Simulation summary

ZrPt2S3Se3 in P3m1 | DD-RSH-CAM | calculated widest DOS gap near the Fermi level EF 0.671 eV | calculated occupied-unoccupied gap 0.671 eV
alpha-tungsten diphosphide, substitutional vanadium impurity at the W site, with 25% vanadium | r2SCAN | DOS within ~0.4 eV of EF 0.362 states/eV per atom
β-InSe in P63/mmc, Sn substituting for Se, 1 in 16 | r2SCAN+D3(BJ) | calculated occupied-unoccupied gap 0.000 eV
CaMgSb2, (100) slab, ~9 Å slab cut parallel to {100} of the tetragonal parent structure, with Zn occupying the outermost Mg sites | HISS | calculated band gap 0.68 eV
Zr6NO in R-3, Se substituting for N, 1 in 4 | HSE06 | DOS within ~0.4 eV of EF 0.384 states/eV per atom
Nb2W2S3Se5 in Pm | MS-PBEl | DOS within ~0.4 eV of EF 0.406 states/eV per atom
BeTlBr3 in C2/m, (001) facet, 21.7 Å thick film | HSE06 | surface energy 0.02 J m-2
Ni2AuIn2 in P4/mbm | r2SCAN | ΔEf -0.13 eV atom⁻¹
Ti3CoPd2 in P4/mmm, neutral Pd vacancy, 24-atom cell, from the pure elements | MACE-MPA-0 (machine-learned potential) | defect formation enthalpy ΔHf 2.39 eV
BaAg2SiSe2Te2 in C2 | HSE06 | calculated band gap 1.22 eV
Ag2Ga2TeSe3 in Fmm2 | GW (G0W0 from r2SCAN) | calculated band gap 0.64 eV
Ga4Al2N3P3 in R3, neutral Ga vacancy (next to 3 N and 1 P), 24-atom cell | vdW-DF | M_tot per cell 1 Bohr magnetons | largest local spin magnetic moment μ_spin 0.255 Bohr magnetons
La2FePdO6 in R-3, substitutional Pt impurity at the Pd site (Pt_Pd), 1/4 substitution | HSE06 (remark: not the ground state; doubtful: the cells may differ in a second way, such as a distortion that only some of them made, so their differences needn't come from the stated change) | ΔE_sub -1.38 eV
Zr6CuTe2 in P31m, substitutional Cl impurity at the Te site (Cl_Te), 1/12 substitution | PET-OMat-S (machine-learned potential) | ΔE_sub 1.26 eV
Ca4HfNb3N8 in R-3m, neutral Nb-site vacancy (V_Nb), calculated in a cell of 32 atoms | r2SCAN+SOC | DOS within ~0.4 eV of EF 0.183 states/eV per atom
ordered FeGa0.5Al0.5 in Pm-3m | PBEsol | DOS within ~0.4 eV of EF 1.120 states/eV per atom | spin polarization P close to the Fermi level -57.72 % | largest local spin magnetic moment μ_spin 0.709 Bohr magnetons